[r2SCAN] CoAl2(1 1 0) surface (Fd-3m), spin polarization neglected: surface energy σ = 1.99 J/m2
[SCAN] reidite (ZrSiO4) (I41/a): calculated density = 5.16 g cm⁻³ [lab value: density = 5.19 g/cm³ (scheelite type)]
[r2SCAN] Ba2Ir3O8 (P-1): site magnetic moment (max.) = 0.46 μ_B, spontaneous magnetization = 0.18 T
[r2SCAN] ScNiGa2 (Cmcm): total magnetic moment per atom = 0.00 μB per atom
[HSE06] BaGe2O5 (Cmce): calculated lowest direct bandgap = 3.91 eV
[r2SCAN] Mg2TeO5(1 0 0) surface (C2/c): ionization potential = 6.96 eV
[r2SCAN] TiGe (Pnma): calculated density = 6.28 g cm⁻³, energy relative to competing phases = 35 meV atom⁻¹, cohesive energy = 4.91 eV per atom, electronic DOS g(EF) = 0.22 per eV per atom [lab value: TiGe (orthorhombic, Pmm2): density = 5.86 g/cm³]
[r2SCAN+rVV10] Mg2Ga2Se5 (P-3m1): shear modulus μ = 23 GPa, Young's modulus E = 57 GPa
[HSE06] NbMoO4 (Cmmm): site magnetic moment (max.) = 1.60 μ_B, spontaneous magnetization = 0.00 T
[r2SCAN] V2Cr2C3 (Cmcm): formation energy from the elements = -0.26 eV per atom
[r2SCAN] MnFeGe2(1 1 0) surface (P21): surface energy σ = 0.95 J/m2
[r2SCAN] Cs2AgF4 (Cmce), (100) surface: ionization potential = 4.44 eV
[r2SCAN] MnAl5 (P-62m): r²SCAN-calculated μ_0M_s = 0.00 T
[r2SCAN+U+rVV10] V4Si4O13 (P-1): calculated density = 3.72 g cm⁻³, energy relative to competing phases = 80 meV atom⁻¹
[r2SCAN] ordered Zr0.5Ti0.5W2 (F-43m): formation energy from the elements = -0.04 eV per atom
[r2SCAN] FeSiB (Cmcm), (151) surface: surface energy σ = 0.97 J/m2
[diffusion Monte Carlo on cohesion (with LDA's fixed nodes)] Sr2Te3 (P-1): diffusion Monte Carlo cohesive energy = 3.67 eV per atom
[r2SCAN+rVV10] Be2PN3 (Cmc21): calculated density = 3.24 g cm⁻³, energy relative to competing phases = -170 meV atom⁻¹, cohesive energy = 5.51 eV per atom
[r2SCAN] Mg14InBi (P-6m2): total magnetic moment per atom = 0.00 μB per atom
[r2SCAN+DMFT at 600 K] HfVO4 (P2/c), double counting: following, bands: r2scan, kelvin: 600: smaller of the magnetic-ion shares of the valence and conduction band edge states in DMFT, taken as 0 when no gap exists or a wide band sets it = 82 %
[r2SCAN+U] AlWO4 (C2/m): total magnetic moment per atom = 0.00 μB per atom
[PBEsol+DMFT at 600 K with a fixed double counting] ScNi2Si2 (I4/mmm): smaller of the magnetic-ion shares of the valence and conduction band edge states in DMFT, taken as 0 when no gap exists or a wide band sets it = 0.00 %
[r2SCAN] Na5GaGe2 (P21/m): total magnetic moment per atom = 0.00 μB per atom
[r2SCAN] AlGeO3 (P-31m): calculated density = 4.21 g cm⁻³, energy relative to competing phases = 19 meV atom⁻¹, cohesive energy = 5.66 eV per atom
[HSE06] GaNb2VO8 (P21212): calculated lowest direct bandgap = 2.57 eV
[r2SCAN] LiSrP (P63/mmc), (10-11) surface: surface energy σ = 0.75 J/m2
[r2SCAN] tetragonal scheelite BiVO4: calculated band-gap energy = 2.42 eV
[r2SCAN] CuAu-I-type MnPt: r²SCAN-calculated μ_0M_s = 0.00 T
[r2SCAN] CsCrV2O7 (P2/c): volume = 13.3 Å^3/atom
[r2SCAN] AlOF (Pnma): calculated density = 3.33 g cm⁻³, energy relative to competing phases = 35 meV atom⁻¹, cohesive energy = 5.96 eV per atom
[r2SCAN] LiAgI2(11-20) surface (P3m1): surface energy σ = 0.12 J/m2
[optB86b-vdW] Bi2Sn3Se6 (Pnma): formation energy from the elements = -0.41 eV per atom